the aqueous cleavage of the Si-O bond of Si(OH)F2-OSi(OH)3 (a cluster model of SiO2) by HF with HCl (3 further explicit waters, etchant at 1 mol/L, its parts already together, associative path) was studied in r2SCAN-D4/SMD//B3LYP-D4 (remark: this method missed its lab check), where its Gibbs energy barrier at 25 °C (largest rise from the reactants or any minimum reached first) equals 32.6 kJ/mol and its log10 of the Eyring rate per bond in s⁻¹ (25 °C, 1 mol/L of preassociated etchant) equals 7.1.
the aqueous cleavage of the Si-O bond of Si(OH)3-OPO(OH)2 (a cluster model of phosphosilicate glass) by HF2⁻ with NH4⁺ (3 further explicit waters, etchant at 1 mol/L, its parts already together, associative path) was studied in PBE0-D3(BJ)/SMD//B3LYP-D4 (remark: this method missed its lab check), where its Gibbs energy of the reactant complex relative to the separated reactants (25 °C) equals -35.6 kJ/mol, its Gibbs energy of the first transition state relative to the separated reactants (Si-F forms and 2 H transfers, 25 °C) equals 3.4 kJ/mol, its Gibbs energy of the intermediate relative to the separated reactants (adduct, 25 °C) equals -31.4 kJ/mol, its Gibbs energy of the second transition state relative to the separated reactants (Si-O breaks and H transfer, 25 °C) equals -21.4 kJ/mol and its Gibbs energy of the product complex relative to the separated reactants (25 °C) equals -47.0 kJ/mol.
Within rev-vdW-DF2, the formation of NH2NH* and H* from N2H4* on the Rh(111) slab with Cp preadsorbed at a surface density of 1.9 nm⁻² (1.57 nm² cell) (remark: this method missed its lab check on clean surfaces' barriers; the clean surface's cell may differ in width) is found to have an energy of the transition state less that on the clean surface, both relative to the gas of 0.33 eV.
Within hybrid DFT (HSE06), Y on Al's site next to a vacancy of Al in wurtzite AlN (P63mc) (charge -1, spin 1, about Cs symmetry, nucleus: Al with 4 N at 1.87 to 1.89 Å, 1.88 Å from the atom with the most spin, mean of 2 alike) is found to have a net spin on the atom (in its Voronoi cell) of 0.005 electrons, a net s spin on the atom (in its PAW sphere) of -0.003 electrons, a net p spin on the atom (in its PAW sphere) of -0.003 electrons and a net d spin on the atom (in its PAW sphere) of 0.005 electrons.
Within DD-RSH-CAM, gallium at the indium position in ordered In0.25Al0.75P (P-43m, #215) (an ordered alloy) is found to have an only stable charge of 0.00 e.
the reaction Hf(CH3NCH2)(N(CH3)2)3* → Hf(N(CH3)2)3* + CH3NCH2* on Si-terminated HfSi(210) (axes b < c < a) was studied in harmonic transition-state theory on rev-vdW-DF2 (remark: this method missed its lab check on barriers), where its log10 of the forward rate constant in s⁻¹ (200 °C) equals 5.5, its log10 of the forward rate constant in s⁻¹ (300 °C) equals 6.9, its log10 of the forward rate constant in s⁻¹ (400 °C) equals 7.9 and its log10 of the backward rate constant in s⁻¹ (300 °C, per site at unit coverages) equals 4.8.
Within binary-encounter-Bethe (BEB) theory on G0W0 levels//ωB97X-D3(BJ), gaseous ScF (name: scandium monofluoride) (remark: not checked against measurements; spin-contaminated) is found to have a total electron-impact ionization cross section at 8 eV of 0.535 Å², a total electron-impact ionization cross section at 10 eV of 1.29 Å², a total electron-impact ionization cross section at 12 eV of 1.91 Å², a total electron-impact ionization cross section at 15 eV of 2.63 Å², a total electron-impact ionization cross section at 20 eV of 3.78 Å² and a total electron-impact ionization cross section at 30 eV of 5.01 Å².
gaseous AuMe(CO) (name: carbonyl(methyl)gold) was studied in G0W0@ωB97X-D3(BJ)//ωB97X-D3(BJ) (remark: not checked against measurements), where its binding energy of occupied level 7 (counted from the highest, with levels of like energy grouped) equals 21.4 eV and its binding energy of occupied level 8 (counted from the highest, with levels of like energy grouped) equals 36.6 eV.
Nickel interstitial at the Ga-core Lomer edge dislocation in gallium phosphide (F-43m, #216) (Burgers vector 1/2⟨110⟩, line along ⟨110⟩, glide plane (001), core structure: 5/7 ring, one defect per 15.4 Å of line) was studied in HSE06 on r2SCAN geometries (remark: not checked against measurements; includes the potential of a charged line, which depends on the cell; the crystal between the cell's cores is strongly sheared), where its transition level above the bulk valence band (+1/0, at the core) equals 1.14 eV.
Within HSE06 on r2SCAN geometries, an O atom (bonded to 4 In; 3.19 Å from the defect) at an O vacancy (charge 0; the missing O was bonded to 3 In; nearest metals In at 1.7 Å, In at 1.8 Å, In at 2.1 Å, In at 3.5 Å and In at 3.8 Å) in amorphous InZnO_x (In/Zn = 5/1) (remark: such values missed their lab check; a learned potential made the glass; it may ionize in a larger cell) is found to have a quadrupole coupling C_Q of ¹⁷O of 2.07 MHz.
Within DFT (r2SCAN), Mg on Al's site in PtAl2 (Fm-3m) (remark: not checked against measurements) is found to have a solution energy (against bulk Mg and bulk Al) of 0.52 eV.
the reaction AlClI3* → AlI3* + Cl* on Al-terminated D023-ZrAl3(110) was studied in harmonic transition-state theory on optB88-vdW//rev-vdW-DF2 (remark: the same calculation in rev-vdW-DF2 missed its lab check on barriers; an earlier saddle may be higher), where its log10 of the forward rate constant in s⁻¹ (200 °C) equals 5.2, its log10 of the forward rate constant in s⁻¹ (300 °C) equals 6.5, its log10 of the forward rate constant in s⁻¹ (400 °C) equals 7.4 and its log10 of the backward rate constant in s⁻¹ (300 °C, per site at unit coverages) equals -1.9.
the first-formed intermediate in the aqueous reaction of H3PO4 with the WO3 model cluster WO2(OH)-OWO2OH that cleaves the tungsten–oxygen bond (1 further explicit water, etchant at 1 mol/L, a path on which the metal first binds the new group; at this point: with the bond whole and a new group other than water on the metal) was studied in ωB97M-V/SMD//B3LYP-D4, where its W-O Wiberg bond order (bond to the leaving group) equals 0.66, its intrinsic atomic orbital charge on the central W equals 2.14 e and its intrinsic atomic orbital charge on the leaving O equals -0.80 e.
Within PBE0-D3(BJ)//ωB97X-D3(BJ), the gas-phase ion-pair formation e⁻ + Ru(CO)2(tBu-dad) → Ru(CO)2⁺ + tBu-dad⁻ + e⁻ (tBu-dad: 1,4-di-tert-butyl-1,4-diazabutadiene) (remark: not checked against measurements; a ground state's spin is unsure) is found to have a thermochemical threshold energy at 0 K of 10.12 eV.
Within rev-vdW-DF2//r2SCAN+rVV10, the reaction In(OiPr)2* + F* → In vacancy + InF(OiPr)2(g) at a top In atom (originally bonded to 3 O and 3 F) on F-covered bixbyite In2O3(111) with 3.4 F atoms per nm² (1.78 nm² cell) (remark: not checked against measurements) is found to have a desorption energy of the etch product of 6.10 eV.
A Si atom (bonded to 3 Si at 2.35 to 2.39 Å; 2.1 Å from the defect's centre; 0.7 Å into the Si0.5Ge0.5 from the interface) at a Si vacancy (charge -1; spin moment 1 μB; 2.1 Å into the Si0.5Ge0.5 from the interface) in a stack of fully strained Si0.5Ge0.5 epilayer on (001)-oriented silicon was studied in PBEsol ΔSCF on HSE06 geometries (remark: atoms' shifts narrowly missed their lab check; one small model of the interface; the mean of any spin-split line; includes a move of the unpaired electrons, which photoemission may not show; the frozen core made Si's shifts 12% too large in test molecules), where its core-level Si 2p binding-energy shift (relative to the same atom without the defect) equals -0.71 eV.
An O atom (in a molecule with no bond to the surface; bonded to P; accepting an H bond from O) of intact adsorbed BuPO3H2 on TMS-functionalized α-cristobalite SiO2(101) with 2.4 O-TMS and 2.4 OH per nm² (coverage 0.61 per nm²) was studied in HSE06 ΔSCF on r2SCAN+rVV10 geometries (remark: its lab check passed, but had no case like this; one of several forms of this termination), where its core-level O 1s binding energy (from the vacuum level of the adsorbate-free surface, calibrated to one measured line) equals 535.79 eV and its core-level O 1s binding-energy shift (relative to the substrate's own line) equals -1.44 eV.
Si3Ge (P-4m2) with Te on 3.12% of the Ge sites (3.8×10²⁰ cm⁻³) (ordered alloy, periodic array of neutral dopants, at the undoped r2SCAN lattice, no spin-orbit coupling) was studied in DFT (r2SCAN) (remark: not checked against measurements; the sampled k-points may miss some valleys), where its Fermi level above the conduction band edge equals 0.488 eV.
The carbon-lanthanum pair (C_O–La_Zr) in monoclinic zirconium dioxide (charge 0, spin 1/2, on the O site with 4 Zr at a mean 2.21 Å, about C1 symmetry, nucleus: Zr with 6 O at 2.02 to 2.39 Å and 1 C at 2.15 Å, 2.15 Å from the atom with the most spin) was studied in PBEsol on HSE06 geometries (remark: the isotropic part lacks core polarization), where its axial ⁹¹Zr hyperfine coupling b (A∥ = a + 2b) equals -1.42 MHz.
Within hybrid DFT (HSE06), interstitial O near the interface of amorphous Al2O3 on bixbyite In2O3(001) (2.7 Å into the amorphous Al2O3 from interface 2, bonded to 1 Al + 1 In + 1 O at charge +2, bonded to 3 Al at charge -2) (remark: one site in one model; a metastable level; its depth differs with its charge; this method missed its lab check) is found to have a transition level above valence band of bixbyite In2O3 (+1/0) of 1.00 eV, a transition level below conduction band of bixbyite In2O3 (+1/0) of 1.60 eV, a transition level above valence band of amorphous Al2O3 (+1/0) of 0.65 eV and a transition level below conduction band of amorphous Al2O3 (+1/0) of 4.79 eV.
ZnO in the NaCl (B1) structure containing 4.17% sodium and 4.17% yttrium on the metal sites (stress-free, one quasi-random Zn44Na2Y2O48 cell) was studied in r2SCAN+rVV10 (remark: not checked against measurements), where its lattice constant a equals 4.292 Å.
Within ωB97X-D3(BJ), the gas-phase ligand-exchange reaction RuOF4 + SiH2Cl2 → RuH(O)F3 + SiHCl2F is found to have an activation entropy at 298 K and 1 bar (from separated reactants, singlet path) of -168.4 J/(mol K) and a zero-point contribution to the activation enthalpy (from separated reactants, singlet path) of 4.2 kJ/mol.
a perovskite SrZrO3 supercell of 8 formula units with 2 Sr replaced by Gd and another 1 Sr removed (lowest arrangement found, stress-free, space group Pm, pseudocubic axes a ≤ b ≤ c) was studied in DFT-PBEsol (remark: not checked against measurements), where its lattice constant a equals 4.033 Å, its lattice constant b equals 4.059 Å, its lattice constant c equals 4.070 Å, its volume per formula unit equals 66.63 Å³, its mean bond angle at the anions that join octahedra equals 151.6 degrees and its largest deviation of a cell angle from 90° equals 1.1 degrees.
Calcium at the aluminum position in alpha-aluminum oxide (R-3c, #167) (charge +2, spin 3/2, about C3 symmetry, nucleus: O with 4 Al at 1.85 to 1.99 Å, 2.65 Å from the atom with the most spin, mean of 3 alike) was studied in PBEsol on HSE06 geometries (remark: the ground state is unsure), where its isotropic ¹⁷O hyperfine coupling a equals -0.65 MHz, its axial ¹⁷O hyperfine coupling b (A∥ = a + 2b) equals -2.16 MHz, its quadrupole coupling eQVzz/h of ¹⁷O equals 1.81 MHz and its net spin on the atom (in its Voronoi cell) equals 0.039 electrons.
Within DFT (r2SCAN), argon interstitial migration in dinickel silicide (Pnma, #62) (at rest Ar takes a site of Si and pushes that atom out, at the highest saddle for diffusion in three dimensions, Ar next to 4 Ni and 2 Si, host Si displaced off the lattice sites) (remark: rough, from a coarse k-mesh) is found to have a relaxation volume of 29.7 Å³.
gaseous SnEt2Cl (name: chlorodiethyltin) was studied in G0W0@ωB97X-D3(BJ)//ωB97X-D3(BJ) (remark: not checked against measurements), where its binding energy of occupied level 13 (counted from the highest, with levels of like energy grouped) equals 15.9 eV, its binding energy of occupied level 14 (counted from the highest, with levels of like energy grouped) equals 20.3 eV, its binding energy of occupied level 15 (counted from the highest, with levels of like energy grouped) equals 24.0 eV, its binding energy of occupied level 16 (counted from the highest, with levels of like energy grouped) equals 24.1 eV and its binding energy of occupied level 17 (counted from the highest, with levels of like energy grouped) equals 24.1 eV.
SiCl4* on Si-terminated tetragonal MoSi2(112) with Cl* preadsorbed at 8.1 nm⁻² (1.24 nm² cell) was studied in rev-vdW-DF2 (remark: this method missed its lab check on clean surfaces; the surface itself rearranges; the layer has a lower arrangement that the search missed; may include a further rebuilding of the surface), where its adsorption energy (negative if bound) equals -0.36 eV and its change in adsorption energy from the clean surface (positive if weaker) equals 0.05 eV.
Within ωB97M-V/SMD//B3LYP-D4, the aqueous oxidation of the Ga-As bond of Ga(OH)2(H2O)-AsH2 (a cluster model of GaAs) by H2O2 (3 further explicit waters, etchant at 1 mol/L, multistep oxidation) (remark: this method missed its lab check; probably too high, as this functional overestimates saddles with a long O-O bond; includes the metal's uptake of water; the metal may hold too few waters) is found to have a Gibbs energy of the second transition state relative to the separated reactants (Ga-O forms, As-O forms, Ga-As breaks and O-O breaks, 25 °C) of 118.8 kJ/mol.
Sb_5/GaAs(110) (clean surface) (unreacted with the surface) was studied in DFT-PBEsol (remark: the same calculation in r2SCAN+rVV10 missed its lab check; the flat form isn't level), where its energy of the heaped or upright form less the flat-lying form equals -0.20 eV.
the hydroxylated (111) surface of MgO bearing 13.1 bridging OH groups per nm², following replacement of 13.1 of these groups per nm² with bromine (0.92 nm² cell) was studied in RPBE//r2SCAN+rVV10 (remark: a rebuilt layer, which a real surface needn't reach), where its shift of the vacuum level from the unmodified surface (against the potential deep in the slab) equals 3.70 eV.
H at the coincidence interface of Cu(111) with N-terminated WC-type TaN(0001) (one solute atom per 0.66 nm², matched at 4:3 surface cells, rotated by 30°, TaN strained by -0.6% and -0.6%) was studied in DFT (r2SCAN) (remark: this method missed its lab check; an idealized interface, with no sites tried inside the TaN; the fracture surfaces are metastable), where its Rice-Wang change in the work of separation per solute atom (negative if embrittling) (solute on the Cu fracture surface) equals -0.21 eV and its change in the work of separation per area (solute on the Cu fracture surface) equals -0.05 J/m².
Titanium at the molybdenum position in molybdenite (molybdenum disulphide) (P63/mmc, #194) (2H polytype, at the measured lattice, charge 0, atom: Ti with 6 S at 2.40 to 2.41 Å, part of the defect) was studied in r2SCAN ΔSCF (remark: such values missed their lab check, which had only other elements), where its initial-state part of the Ti 2p shift (relative to Ti on Mo's site at charge -2) equals 0.93 eV.